Simulation summary

According to r2SCAN+rVV10, Ba6Sb3P [P2_1/c] has a C44 of 11.2 GPa, a C55 of 5.8 GPa, a C66 of 13.4 GPa, a C15 of -0.4 GPa, a C25 of -1.9 GPa and a C35 of 1.5 GPa.

According to DFT (r2SCAN), La8Sc2In [C2/m] has a C44 of 27.2 GPa, a C55 of 13.8 GPa, a C66 of 24.4 GPa, a C15 of -5.6 GPa, a C25 of -0.4 GPa and a C35 of 6.1 GPa.

According to DFT (r2SCAN), V14WAl [Cmmm] has a C11 of 239 GPa, a C12 of 104 GPa, a C13 of 106 GPa, a C22 of 256 GPa, a C23 of 115 GPa and a C33 of 218 GPa.

According to r2SCAN+U, YTi(PO4)2 [C2] has a C46 of -10.0 GPa.

According to DFT (r2SCAN), m-lanthanum niobate has a C11 of 171 GPa, a C12 of 49.1 GPa, a C13 of 107 GPa, a C22 of 169 GPa, a C23 of 91.3 GPa and a C33 of 239 GPa.

At the r2SCAN+rVV10 level, Ba3SbAs [P2_1/c] shows a C44 of 19.5 GPa, a C55 of 8.8 GPa, a C66 of 14.9 GPa, a C15 of -2.1 GPa, a C25 of -0.7 GPa and a C35 of -7.0 GPa.

At the DFT (r2SCAN) level, NaSCN (sodium thiocyanate) [Pnma] shows a C11 of 32.3 GPa, a C12 of 10.9 GPa, a C13 of 11.3 GPa, a C22 of 27.3 GPa, a C23 of 11.2 GPa and a C33 of 29.3 GPa.

According to DFT (r2SCAN), La2Ga5Al [Amm2] has a C11 of 147 GPa, a C12 of 40.7 GPa, a C13 of 41.2 GPa, a C22 of 114 GPa, a C23 of 45.9 GPa and a C33 of 109 GPa.

According to DFT (r2SCAN), TiFeCoGe [F-43m] has a C11 of 299 GPa, a C12 of 125 GPa and a C44 of 125 GPa.

According to DFT (r2SCAN), TaNb12Al3 [Pmmm] has a C11 of 271 GPa, a C12 of 119 GPa, a C13 of 123 GPa, a C22 of 265 GPa, a C23 of 115 GPa and a C33 of 277 GPa.

According to DFT (r2SCAN), double perovskite NaPr2IrO6 has a C11 of 173 GPa, a C12 of 100 GPa, a C13 of 82.5 GPa, a C22 of 181 GPa, a C23 of 86.5 GPa and a C33 of 214 GPa.

According to DFT (r2SCAN), Zr(C2O4)(OH)2 [C2/c] has a C44 of 21.4 GPa, a C55 of 61.3 GPa, a C66 of 31.5 GPa, a C15 of 57.0 GPa, a C25 of 15.9 GPa and a C35 of 3.2 GPa.

At the r2SCAN+U level, CaFeSiO5 [C2/c] (remark: elastically unstable) shows a C11 of 214 GPa, a C12 of 97.0 GPa, a C13 of 67.7 GPa, a C22 of 249 GPa, a C23 of 70.8 GPa and a C33 of 233 GPa.

According to DFT (r2SCAN), La2Ag4Zn3 [Fmmm] (remark: elastically unstable) has a C44 of 38.9 GPa, a C55 of -26.2 GPa and a C66 of 30.4 GPa.

According to DFT (r2SCAN), NbMnFe4 [F-43m] has a C11 of 281 GPa, a C12 of 101 GPa and a C44 of 108 GPa.

According to DFT (r2SCAN), Ti6Os7Al16 [Fm-3m] has a C11 of 231 GPa, a C12 of 132 GPa and a C44 of 111 GPa.

According to DFT (r2SCAN), CaCuIn5 [P4/mmm] has a C11 of 84.7 GPa, a C12 of 31.2 GPa, a C13 of 39.5 GPa, a C33 of 74.4 GPa, a C44 of 7.5 GPa and a C66 of 26.6 GPa.

According to DFT (r2SCAN), Li2SrThF8 [I-4] has a C16 of 10.8 GPa.

According to DFT (r2SCAN), TiV2Mo [Immm] has a C44 of 86.5 GPa, a C55 of 66.3 GPa and a C66 of 39.6 GPa.

According to DFT (r2SCAN), Cu2GeO3 [Cc] has a C46 of -17.0 GPa.

At the DFT (r2SCAN) level, V2S3 [P-1] shows a C45 of 1.3 GPa, a C46 of 1.5 GPa and a C56 of 1.6 GPa.

According to r2SCAN+rVV10, K3Al2As3 [P2_1/m] has a C46 of 4.7 GPa.

At the r2SCAN+rVV10 level, C6H16F2N2O6SU [P-1] shows a C44 of 7.3 GPa, a C55 of 10.5 GPa, a C66 of 13.4 GPa, a C14 of -3.5 GPa, a C15 of 2.2 GPa and a C16 of -1.6 GPa.

At the DFT (r2SCAN) level, Hf2BSb [P6_3/mmc] shows a C11 of 195 GPa, a C12 of 87.8 GPa, a C13 of 97.7 GPa, a C33 of 235 GPa and a C44 of 100 GPa.

According to DFT (r2SCAN), AuP2O6 [C2/c] (remark: elastically unstable) has a C44 of 16.7 GPa, a C55 of 18.9 GPa, a C66 of 21.5 GPa, a C15 of 17.5 GPa, a C25 of 4.7 GPa and a C35 of 10.8 GPa.

At the DFT (r2SCAN) level, Hf2ZnB2 [Cmmm] shows a C11 of 414 GPa, a C12 of 94.9 GPa, a C13 of 96.3 GPa, a C22 of 228 GPa, a C23 of 124 GPa and a C33 of 313 GPa.

At the DFT (r2SCAN) level, EuTa2O6 [P4/mmm] shows a C11 of 443 GPa, a C12 of 72.4 GPa, a C13 of 124 GPa, a C33 of 447 GPa, a C44 of 58.0 GPa and a C66 of 83.8 GPa.

At the r2SCAN+rVV10 level, C14H14ClN [P-1] shows a C45 of -0.7 GPa, a C46 of -0.3 GPa and a C56 of -1.0 GPa.

At the DFT (r2SCAN) level, CuZn4 [I4/m] shows a C16 of -5.9 GPa.

According to DFT (r2SCAN), In6SbO12 [R-3] has a C11 of 232 GPa, a C12 of 152 GPa, a C13 of 130 GPa, a C33 of 263 GPa, a C44 of 45.5 GPa and a C14 of -4.2 GPa.

According to DFT (r2SCAN), TbNiSn [Pnma] has a C11 of 154 GPa, a C12 of 46.5 GPa, a C13 of 66.2 GPa, a C22 of 157 GPa, a C23 of 96.0 GPa and a C33 of 147 GPa.

According to DFT (r2SCAN), Sc6Rh5 [Immm] has a C44 of 34.7 GPa, a C55 of 65.0 GPa and a C66 of 37.2 GPa.